{"formula": "Rb2K3NaO2Te", "sg": "Pmm2", "xc": "r2SCAN", "density ρ [g/cm3]": 2.629, "average nearest-neighbor distance ⟨d_NN⟩ [angstrom]": 2.661, "a-axis length [angstrom]": 5.288, "unit cell dimension b [angstrom]": 5.435, "c-axis length [angstrom]": 10.35, "⟨d⟩ from the Na site to its 2 NNs [angstrom]": 2.169}
{"formula": "orthorhombic CuS2", "sg": "Pnnm", "xc": "AM05", "density of states within about 0.2 eV of the Fermi energy [states/eV per atom]": 0.416}
{"formula": "orthorhombic Ag2InSb", "sg": "Pmmm", "xc": "LDA", "remark": "doubtful: it relaxed to a cell whose proportions differ from the given one's by over 8%", "frequency of the lowest Γ-point optical mode (negative values denote imaginary frequencies) [cm-1]": -41.77}
{"formula": "Mo3Ag", "sg": "Pm-3n", "xc": "LDA", "remark": "doubtful: it includes the strain energy of another functional's geometry", "enthalpy of formation [eV atom⁻¹]": 0.34}
{"formula": "tetragonal Co2RuFeZr2Sc2", "sg": "I4mm", "xc": "PET-OMat-S (machine-learned potential)", "bulk modulus K [GPa]": 133}
{"formula": "Mg2Si", "sg": "Fm-3m", "case": "-1% biaxial strain in the (111) plane", "xc": "PBEsol+D3(BJ)", "elastic strain energy [meV per atom]": 1.956, "⟨σ_∥⟩ (tension positive) [GPa]": -1.544}
{"formula": "monoclinic W2Cr", "sg": "C2/m", "xc": "r2SCAN", "remark": "without LO-TO splitting", "maximum zone-center phonon frequency (no LO-TO splitting) [cm-1]": 290}
{"formula": "monoclinic Cu2Rh", "sg": "C2/m", "xc": "MS1", "density of states within about 0.2 eV of the Fermi energy [states/eV per atom]": 1.150}